Simulation summary

When Ca₃Mo₂O₇ (I4/mmm, No. 139) is calculated with r2SCAN, the density of states N(E) averaged over approximately E_F ± 0.4 eV is 0.388 states/eV per atom.
When Sn₃Cu₂AgS₈ (R3̄m, No. 166) is calculated with r2SCAN, the density of states N(E) averaged over approximately E_F ± 0.4 eV is 0.330 states/eV per atom.
We ran PBEsol on B4Al2PSb5 (P3m1) and found that its density of states N(E) averaged over approximately E_F ± 0.4 eV is 0.151 states/eV per atom.
We ran r2SCAN on WPd₉Au₂ (I4/mmm, No. 139) (remark: doubtful) and found that its density of states N(E) averaged over approximately E_F ± 0.4 eV is 0.830 states/eV per atom.
We ran LDA on VI₅ (P1̄, No. 2) (at 6 GPa) and found that its density of states N(E) averaged over approximately E_F ± 0.4 eV is 0.708 states/eV per atom, its spin polarisation near the Fermi level is 37.05 % and its largest on-site spin moment is 0.732 Bohr magnetons.
We ran BEEF-vdW on CrV₂CN₂ (Fmmm, No. 69) (+1% biaxial strain in the (001) plane) and found that its density of states N(E) averaged over approximately E_F ± 0.4 eV is 0.714 states/eV per atom and its largest on-site spin moment is 1.578 Bohr magnetons.
When Ta₂WFe (P4/mmm, No. 123) (spins alternating (001) planes) is calculated with HSE06, the density of states N(E) averaged over approximately E_F ± 0.4 eV is 0.579 states/eV per atom and the largest on-site spin moment is 2.293 Bohr magnetons.
Experimentally, FeOF (tetragonal, P42/mnm) has an ordered moment of 4.8 μB (for Fe, neutron diffraction). When FeOF (P4₁2₁2, No. 92) is calculated with PBEsol (remark: not the ground state), the density of states N(E) averaged over approximately E_F ± 0.4 eV is 0.825 states/eV per atom, the spin polarisation near the Fermi level is -61.02 % and the largest on-site spin moment is 2.802 Bohr magnetons.
We ran PBEsol on Zr₂MnCu (Immm, No. 71) (+3% biaxial strain in the (001) plane, other dimensions held) and found that its density of states N(E) averaged over approximately E_F ± 0.4 eV is 0.969 states/eV per atom, its E(ε) − E(0) is 26.73 meV atom⁻¹ and its average in-plane normal stress (+ tensile, − compressive) is 8.550 GPa.
When AmBi (R3̄m, No. 166) is calculated with PBEsol+SOC, the density of states N(E) averaged over approximately E_F ± 0.4 eV is 2.072 states/eV per atom, the largest on-site spin moment is 6.056 Bohr magnetons and the largest absolute orbital contribution to an atom's magnetic moment is 1.005 Bohr magnetons.
When W3GaC2 (P63/mmc) (-2.4% biaxial strain in the (0001) plane, other dimensions held) is calculated with PBEsol, the density of states N(E) averaged over approximately E_F ± 0.4 eV is 0.598 states/eV per atom, the E(ε) − E(0) is 29.71 meV atom⁻¹ and the average in-plane normal stress (+ tensile, − compressive) is -16.39 GPa.
We ran r2SCAN on LaY₂O₄ (Cmcm, No. 63) (remark: doubtful: the average over energy may be far from the value at the Fermi level itself, and can even change the other way) and found that its density of states N(E) averaged over approximately E_F ± 0.4 eV is 0.218 states/eV per atom.
When Ti₅Co₆Ni (Immm, No. 71) (at 4.5 GPa) is calculated with TPSS, the density of states N(E) averaged over approximately E_F ± 0.4 eV is 0.789 states/eV per atom.
We ran r2SCAN on Nb2WReS8 (Pmm2) (Pmm2 order with 0% unlike pairs) and found that its density of states N(E) averaged over approximately E_F ± 0.4 eV is 0.448 states/eV per atom.
We ran optB88-vdW on La3Co7Pd2 (R-3m) (on the lattice of La3Ir7Pd2) and found that its density of states N(E) averaged over approximately E_F ± 0.4 eV is 1.385 states/eV per atom, its spin polarisation near the Fermi level is -64.19 % and its largest on-site spin moment is 1.351 Bohr magnetons.
When Mn₃Pt₄Ni (Cmmm, No. 65) (+3.6% uniaxial strain along [100], other dimensions held) is calculated with r2SCAN, the density of states N(E) averaged over approximately E_F ± 0.4 eV is 0.568 states/eV per atom and the largest on-site spin moment is 3.968 Bohr magnetons.
We ran PBEsol on Ti₄Ag₃AuZn₈ (I4/mmm, No. 139) and found that its density of states N(E) averaged over approximately E_F ± 0.4 eV is 0.922 states/eV per atom.
We ran HSE06 on PuIn₂ (Cmmm, No. 65) (remark: not the ground state) and found that its density of states N(E) averaged over approximately E_F ± 0.4 eV is 0.417 states/eV per atom and its largest on-site spin moment is 5.003 Bohr magnetons.
We ran r2SCAN on LiScPdGe (P-43m) (-1.5% biaxial strain in the (111) plane) and found that its density of states N(E) averaged over approximately E_F ± 0.4 eV is 0.435 states/eV per atom, its E(ε) − E(0) is 3.480 meV atom⁻¹ and its average in-plane normal stress (+ tensile, − compressive) is -2.339 GPa.
When Ta₈Co₃NiAl₁₂ (R3̄m, No. 166) (at 10 GPa) is calculated with r2SCAN, the density of states N(E) averaged over approximately E_F ± 0.4 eV is 0.666 states/eV per atom.
When Co₆LiZnGa₄ (I4/mmm, No. 139) (-0.5% biaxial strain in the (100) plane) is calculated with r2SCAN, the density of states N(E) averaged over approximately E_F ± 0.4 eV is 0.638 states/eV per atom, the E(ε) − E(0) is 0.636 meV atom⁻¹ and the average in-plane normal stress (+ tensile, − compressive) is -1.862 GPa.
We ran TPSS on Al₃B₄N₆As (R3m, No. 160) (+1.6% biaxial strain in the (0001) plane, other dimensions held) and found that its density of states N(E) averaged over approximately E_F ± 0.4 eV is 0.057 states/eV per atom, its E(ε) − E(0) is 6.672 meV atom⁻¹ and its average in-plane normal stress (+ tensile, − compressive) is 7.144 GPa.
When Ru₃Ir₂PdNi₆ (Pmm2, No. 25) is calculated with HSEsol, the density of states N(E) averaged over approximately E_F ± 0.4 eV is 0.920 states/eV per atom.
We ran GFN1-xTB (tight binding) on CaTi₂O₄ (Cmcm, No. 63) (+1.5% shear strain between [100] and [001]) and found that its density of states N(E) averaged over approximately E_F ± 0.4 eV is 0.841 states/eV per atom, its E(ε) − E(0) is 0.176 meV atom⁻¹ and its shear stress is 0.802 GPa.
We ran LDA on Zn₆Te₅Se (C2/m, No. 12) and found that its density of states N(E) averaged over approximately E_F ± 0.4 eV is 0.423 states/eV per atom.
When bixbyite Ni₂O₃ is calculated with AM05, the density of states N(E) averaged over approximately E_F ± 0.4 eV is 0.734 states/eV per atom, the spin polarisation near the Fermi level is -0.13 % and the largest on-site spin moment is 0.079 Bohr magnetons.
We ran HSE06+D3(BJ) on TaPt₃Se₈ (C2/m, No. 12) (at 2 GPa) and found that its density of states N(E) averaged over approximately E_F ± 0.4 eV is 0.238 states/eV per atom.
When CoRh₆Ni (I4/mmm, No. 139) is calculated with PBEsol, the density of states N(E) averaged over approximately E_F ± 0.4 eV is 1.516 states/eV per atom, the spin polarisation near the Fermi level is -0.83 %, the VRH shear modulus G is 144.1 GPa, the Young's modulus (Voigt–Reuss–Hill average) is 366.8 GPa, the highest Γ-point phonon frequency of the simulation cell is 255.1 cm-1 and the largest on-site spin moment is 1.728 Bohr magnetons.
When Ba₄ZrTaRu₂O₁₂ (R3̄m, No. 166) is calculated with r2SCAN+D3(BJ), the density of states N(E) averaged over approximately E_F ± 0.4 eV is 0.225 states/eV per atom, the spin polarisation near the Fermi level is -99.10 % and the largest on-site spin moment is 0.949 Bohr magnetons.
We ran PBEsol on MoPdS4 (P21/c) and found that its density of states N(E) averaged over approximately E_F ± 0.4 eV is 0.546 states/eV per atom, its VRH shear modulus G is 66.36 GPa, its Young's modulus (Voigt–Reuss–Hill average) is 171.1 GPa, its ν_VRH is 0.289, its longitudinal sound speed in the polycrystalline material is 6.281 km s⁻¹ and its shear sound speed (polycrystalline) is 3.419 km s⁻¹.
We ran PBEsol on Mo6Ni7 (R-3m) (+3% uniaxial strain along [1-100], other dimensions held) and found that its density of states N(E) averaged over approximately E_F ± 0.4 eV is 1.229 states/eV per atom, its E(ε) − E(0) is 12.70 meV atom⁻¹ and its applied uniaxial stress (σ > 0 for tension) is 10.88 GPa.
We ran HSE06 on LaRu₁₂B₆ (R3̄m, No. 166) and found that its density of states N(E) averaged over approximately E_F ± 0.4 eV is 0.508 states/eV per atom.